Calculated properties

Ca2Au6Sb (calcium gold antimonide) in P-3m1; r²SCAN; K_0: 86 GPa
LaAl2Ge2 (lanthanum aluminum germanide) in P-3m1; r²SCAN; average vacancy-set energy: 0.87 eV
HgGa4Sb4Te in Cm; HSE06; calculated E_g (direct): 0.62 eV
ZrTaS4 (zirconium tantalum sulfide) in P2/m; r2SCAN+D4; shear elastic modulus: 28 GPa; elastic modulus: 68 GPa
RbTbSe4 (rubidium terbium selenide) in P4/nbm; HSE06 (remark: 4f levels left out); calculated bandgap energy: 1.26 eV
La2AgN (lanthanum silver nitride) in Cmcm; r²SCAN; ΔH_f: -0.88 eV per atom
Ti7MoN8 (titanium molybdenum nitride) in Fm-3m, (100) slab, slab: large; r²SCAN; energy of hydrogen adsorption with the regularized-restored SCAN (r²SCAN) functional: -0.51 eV; r2SCAN-calculated adsorption energy E_ads for OH: -1.00 eV; difference in adsorption energy (H minus OH) at the r2SCAN level: 0.48 eV
UPt2Zn4 in P42/mnm; r²SCAN; ρ: 12.45 g/cm3; energy relative to competing phases: -34 meV atom⁻¹; E_coh per atom: 3.83 eV per atom; density of states at the Fermi energy: 0.47 per eV per atom
Y2Nb2C3 (yttrium niobium carbide) in C2/m; r²SCAN; shear elastic modulus: 109 GPa; elastic modulus: 264 GPa
Na-Sr-Ni compound Na2Sr6Ni in Fm-3m; r2SCAN+rVV10; V/N: 46.1 A^3/atom
Heusler Ni2TiGa, (110) slab; r²SCAN; r2SCAN-calculated adsorption energy E_ads for CO: -2.442 eV
rutile HfO2; r²SCAN; ΔH_f: -3.76 eV per atom; vs expt.: HfO2 (phase not stated): formation enthalpy = -271 kcal/mol, or -3.92 eV/atom (298 K)